Computed values

1. CaLi2 [I4/mmm]: PBEsol lowest zone-center optical phonon frequency (negative if imaginary) 175.6 1/cm
2. willemite-II Si3N4 [I-43d], at 4 GPa: WC lowest zone-center optical phonon frequency (negative if imaginary) 268.4 1/cm
3. In₂TeS [Ima2, orthorhombic]: PET-OMat-S (machine-learned potential) lowest zone-center optical phonon frequency (negative if imaginary) -33.27 1/cm
4. AgCrTe2 [R3m], +3% biaxial strain in the (0001) plane, other dimensions held: SevenNet-l3i5 (machine-learned potential) lowest zone-center optical phonon frequency (negative if imaginary) 50.11 1/cm
5. 2H-germanium, (0001)-plane biaxial strain: +2.4%, cell clamped out of plane: PBEsol lowest zone-center optical phonon frequency (negative if imaginary) 52.02 1/cm
6. SiGe₃ [P-6m2, hexagonal], uniaxial strain ε = +2% along [1-100]: PBEsol lowest zone-center optical phonon frequency (negative if imaginary) 48.65 1/cm
7. CoPt3Si4 [I4mm]: MACE-MPA-0 (machine-learned potential) lowest zone-center optical phonon frequency (negative if imaginary) 66.49 1/cm
8. CoAl3 [Pm-3m], -3% uniaxial strain along [111]: MEAM (force field) lowest zone-center optical phonon frequency (negative if imaginary) 180.9 1/cm
9. Ca2TaSnO6 [P4/mmm]: SevenNet-l3i5 (machine-learned potential) lowest zone-center optical phonon frequency (negative if imaginary) -220.5 1/cm
10. InScNP [P3m1, trigonal]: LDA lowest zone-center optical phonon frequency (negative if imaginary) 93.02 1/cm
11. Au-Cu-Sn compound AuCuSn₂ [P3m1, trigonal]: PET-OMat-S (machine-learned potential) lowest zone-center optical phonon frequency (negative if imaginary) 31.83 1/cm
12. Heusler FeCo2In [Fm-3m]: PET-OMat-S (machine-learned potential) lowest zone-center optical phonon frequency (negative if imaginary) 169.0 1/cm
13. BaPbTi2O6 [Amm2]: PBEsol lowest zone-center optical phonon frequency (negative if imaginary) 35.33 1/cm
14. Tl₂ClBr [R-3m, rhombohedral]: PET-OMat-S (machine-learned potential) lowest zone-center optical phonon frequency (negative if imaginary) 27.97 1/cm
15. SnGeSi14 [P-42m]: GFN1-xTB (tight binding) lowest zone-center optical phonon frequency (negative if imaginary) 68.21 1/cm
16. K₂Be₂AsSb [P-6m2, hexagonal]: PET-OMAD-S (machine-learned potential) lowest zone-center optical phonon frequency (negative if imaginary) 52.72 1/cm
17. ScInN2 [R-3m], -2% biaxial strain in the (0001) plane: PBE lowest zone-center optical phonon frequency (negative if imaginary) 131.8 1/cm, average high-frequency dielectric constant 9.021
18. NaAgIBr [R3m]: PBE (remark: doubtful) lowest zone-center optical phonon frequency (negative if imaginary) 35.59 1/cm
19. NaAlSiO₄ [P6₃, hexagonal]: SevenNet-l3i5 (machine-learned potential) lowest zone-center optical phonon frequency (negative if imaginary) -60.17 1/cm
20. YTi₃N₄ (yttrium titanium nitride) [Pm-3m, cubic]: PBE lowest zone-center optical phonon frequency (negative if imaginary) 158.5 1/cm
21. RuCo [Cmmm]: SevenNet-l3i5 (machine-learned potential) (remark: doubtful: it relaxed to a cell whose proportions differ from the given one's by over 8%) lowest zone-center optical phonon frequency (negative if imaginary) -81.13 1/cm
22. LiF (lithium fluoride), uniaxial strain ε = -0.5% along [001]: PBE lowest zone-center optical phonon frequency (negative if imaginary) 273.9 1/cm, average high-frequency dielectric constant 2.051, mean long-wavelength refractive index 1.432, double refraction (n_e − n_o) -0.001 [observed: unstrained LiF (Fm-3m): electronic permittivity 1.9 (from n squared), refractive index 1.39 (at 580 nm)]
23. nitratine (sodium nitrate), at a pressure of 6 GPa: PBE (remark: doubtful) lowest zone-center optical phonon frequency (negative if imaginary) 34.11 1/cm
24. GeSi₃ [P2/m, monoclinic], (001) in-plane biaxial strain of +1.6%: r2SCAN lowest zone-center optical phonon frequency (negative if imaginary) 87.02 1/cm
25. Cu₂In₂S₃Se [C2, monoclinic], uniaxial strain ε = +1% along [010]: PBE lowest zone-center optical phonon frequency (negative if imaginary) 55.23 1/cm
26. NaLiTaNbO6 [R3]: SevenNet-0 (machine-learned potential) lowest zone-center optical phonon frequency (negative if imaginary) 116.2 1/cm
27. TiWO5 [Pmn21]: PET-OMat-S (machine-learned potential) lowest zone-center optical phonon frequency (negative if imaginary) 29.64 1/cm
28. TaNbP₂ (tantalum niobium phosphide) [P-6m2, hexagonal], at a pressure of 4 GPa: PET-OMAD-S (machine-learned potential) lowest zone-center optical phonon frequency (negative if imaginary) 180.2 1/cm
29. L10 CuAu [P4/mmm, tetragonal]: PBE lowest zone-center optical phonon frequency (negative if imaginary) 129.9 1/cm
30. Mg₃FeB₈ (magnesium iron boride) [Cmmm, orthorhombic]: PET-OMat-S (machine-learned potential) lowest zone-center optical phonon frequency (negative if imaginary) 174.4 1/cm
31. hexagonal chromium disilicide, at a pressure of 1.5 GPa: PBEsol lowest zone-center optical phonon frequency (negative if imaginary) 206.2 1/cm
32. ZrSiS [P4/nmm], +1% biaxial strain in the (001) plane: LDA lowest zone-center optical phonon frequency (negative if imaginary) 132.7 1/cm